DFT results

triclinic Ti2O9P2 (P-1, No. 2)
functional: r²SCAN shifted to the HSE06 gap
refractive index at 589 nm (at 17° from c): 1.74
refractive index at 589 nm (at 26° from a): 1.75
refractive index at 589 nm (at 32° from b): 1.84

tetragonal TlFeP2O8 (I-4m2, No. 119)
functional: r²SCAN+U shifted to the HSE06 gap
refractive index at 589 nm (across c): 1.98
refractive index at 589 nm (along c): 2.11

HfTiCl6 (P-31c)
functional: r²SCAN+U+rVV10 shifted to the HSE06 gap
refractive index at 589 nm (across c): 2.29
refractive index at 589 nm (along c): 1.93

monoclinic ZrMnCa2O6 (P21/c, No. 14)
functional: r²SCAN+U shifted to the HSE06 gap
refractive index at 589 nm (at 7° from c): 2.27
refractive index at 589 nm (nearly perpendicular to the bc plane): 2.28
refractive index at 589 nm (along b): 2.29

orthorhombic MnCaBaS3 (Cmcm, No. 63)
functional: r²SCAN+rVV10 shifted to the HSE06 gap
refractive index at 589 nm (along a): 2.35
refractive index at 589 nm (along b): 2.28
refractive index at 589 nm (along c): 2.33

monoclinic InTl2NaI4 (P2/m, No. 10)
functional: r²SCAN+rVV10 shifted to the HSE06 gap
refractive index at 589 nm (along b): 2.64
refractive index at 589 nm (at 32° from c): 2.65
refractive index at 589 nm (at 51° from a): 2.67

monoclinic PaCsGeO5 (C2/c, No. 15)
functional: r²SCAN shifted to the HSE06 gap + SOC
refractive index at 589 nm (at 13° from a): 1.82
refractive index at 589 nm (along b): 1.86
refractive index at 589 nm (at 13° from c): 1.87

monoclinic SnAl2Na2S6 (C2/m, No. 12)
functional: r²SCAN shifted to the HSE06 gap
refractive index at 589 nm (perpendicular to the ab plane): 2.26
refractive index at 589 nm (along b): 2.46
refractive index at 589 nm (along a): 2.46

triclinic Zn3Li10Ge4O16 (P1, No. 1)
functional: r²SCAN shifted to the HSE06 gap
refractive index at 589 nm (at 20° from b): 1.70
refractive index at 589 nm (at 13° from c): 1.71
refractive index at 589 nm (at 24° from a): 1.72

NaCoGaF6 (P-31c)
functional: r²SCAN+U shifted to the HSE06 gap
refractive index at 589 nm (across c): 1.45
refractive index at 589 nm (along c): 1.42

C4H2P2OCl4 (P-421m)
functional: r²SCAN+rVV10 shifted to the HSE06 gap
refractive index at 589 nm (across c): 1.85
refractive index at 589 nm (along c): 1.87

orthorhombic Ti4CaN6 (Cmcm, No. 63)
functional: r²SCAN shifted to the HSE06 gap
refractive index at 589 nm (along a): 3.57
refractive index at 589 nm (along b): 3.25
refractive index at 589 nm (along c): 3.68

monoclinic Fe2ZnF6 (P21/c, No. 14)
functional: r²SCAN+U shifted to the HSE06 gap
refractive index at 589 nm (along b): 1.51
refractive index at 589 nm (at 54° from c): 1.53
refractive index at 589 nm (at 23° from a): 1.54

monoclinic CuCa2Cs3Cl9 (C2/m, No. 12)
functional: r²SCAN+rVV10 shifted to the HSE06 gap
refractive index at 589 nm (at 3° from b): 1.71
refractive index at 589 nm (at 32° from c): 1.72
refractive index at 589 nm (at 33° from a): 1.75

PuHfO3 (Pnma)
functional: r²SCAN shifted to the HSE06 gap
refractive index at 589 nm (along a): 2.98
refractive index at 589 nm (along b): 2.75
refractive index at 589 nm (along c): 2.86

RbPH2 (C2/c)
functional: r²SCAN shifted to the HSE06 gap
refractive index at 589 nm (at 52° from a): 1.77
refractive index at 589 nm (along b): 1.81
refractive index at 589 nm (at 37° from c): 1.92

monoclinic Bi8K2Se13 (C2/m, No. 12)
functional: r²SCAN+rVV10 shifted to the HSE06 gap
refractive index at 589 nm (at 11° from c): 4.38
refractive index at 589 nm (at 12° from a): 4.69
refractive index at 589 nm (along b): 5.37

trigonal NpInLiCl6 (P-31c, No. 163)
functional: r²SCAN+rVV10 shifted to the HSE06 gap
refractive index at 589 nm (across c): 2.16
refractive index at 589 nm (along c): 2.24

monoclinic HfAgRbSeS2 (P21/m, No. 11)
functional: r²SCAN+rVV10 shifted to the HSE06 gap
refractive index at 589 nm (at 21° from a): 2.54
refractive index at 589 nm (at 42° from c): 2.77
refractive index at 589 nm (along b): 2.91

C22H22Cl2S2 (P-1)
functional: r²SCAN+rVV10 shifted to the HSE06 gap
refractive index at 589 nm (at 48° from a): 1.61
refractive index at 589 nm (at 51° from b): 2.05
refractive index at 589 nm (at 42° from a): 2.31

tetragonal SmCsSe4 (P4/nbm, No. 125)
functional: r²SCAN+rVV10 shifted to the HSE06 gap
refractive index at 589 nm (across c): 3.02
refractive index at 589 nm (along c): 2.38

orthorhombic Cu2Ba2O5 (Pna21, No. 33)
functional: r²SCAN shifted to the HSE06 gap
refractive index at 589 nm (along a): 2.60
refractive index at 589 nm (along b): 1.99
refractive index at 589 nm (along c): 2.50

orthorhombic MnAg2SiSe4 (Pmn21, No. 31)
functional: r²SCAN+rVV10 shifted to the HSE06 gap
refractive index at 589 nm (along a): 2.82
refractive index at 589 nm (along b): 2.81
refractive index at 589 nm (along c): 2.88

hexagonal Au6K4S5 (P-62c, No. 190)
functional: r²SCAN+rVV10 shifted to the HSE06 gap
refractive index at 589 nm (across c): 2.46
refractive index at 589 nm (along c): 2.62

RbPuTeBr2 (Cmcm)
functional: r²SCAN+rVV10 shifted to the HSE06 gap
refractive index at 589 nm (along a): 2.14
refractive index at 589 nm (along b): 2.04
refractive index at 589 nm (along c): 2.21

orthorhombic PtBa2O3 (Immm, No. 71)
functional: r²SCAN shifted to the HSE06 gap
refractive index at 589 nm (along a): 2.28
refractive index at 589 nm (along b): 2.50
refractive index at 589 nm (along c): 2.41

C5H6AgClN4O6 (P-1)
functional: r²SCAN+rVV10 shifted to the HSE06 gap
refractive index at 589 nm (at 56° from a): 1.56
refractive index at 589 nm (at 31° from b): 1.81
refractive index at 589 nm (at 38° from a): 1.95

monoclinic Ga2CdBr6 (C2/c, No. 15)
functional: r²SCAN+rVV10 shifted to the HSE06 gap
refractive index at 589 nm (along b): 2.05
refractive index at 589 nm (perpendicular to the bc plane): 2.08
refractive index at 589 nm (along c): 2.08

C9H12O5 (P-1)
functional: r²SCAN+rVV10 shifted to the HSE06 gap
refractive index at 589 nm (at 14° from c): 1.57
refractive index at 589 nm (at 45° from b): 1.63
refractive index at 589 nm (at 39° from a): 1.67

tetragonal CuTlSe (P4/nmm, No. 129)
functional: r²SCAN+rVV10 shifted to the HSE06 gap
refractive index at 589 nm (across c): 4.32
refractive index at 589 nm (along c): 4.35

triclinic PtS4F (P-1, No. 2)
functional: r²SCAN+rVV10 shifted to the HSE06 gap
refractive index at 589 nm (nearly perpendicular to the ab plane): 2.19
refractive index at 589 nm (at 34° from b): 2.72
refractive index at 589 nm (at 36° from a): 3.12

monoclinic MgGeI4 (C2/m, No. 12)
functional: r²SCAN+rVV10 shifted to the HSE06 gap
refractive index at 589 nm (nearly perpendicular to the bc plane): 2.52
refractive index at 589 nm (at 8° from c): 2.65
refractive index at 589 nm (along b): 2.67